DFT results

Compound	Space group	Theory	N(E_F) [per eV per atom]
tetragonal ordered Ba3Mg0.5Zn0.5	I4/mmm	r2SCAN meta-GGA	0.87
tetragonal intermetallic LaMg4Pd2	P42/mnm	r2SCAN meta-GGA	0.50
orthorhombic hafnium selenide (Hf3Se)	Cmcm	r2SCAN meta-GGA	0.55
Ba5AgIn4	P4/mmm	r2SCAN meta-GGA	0.67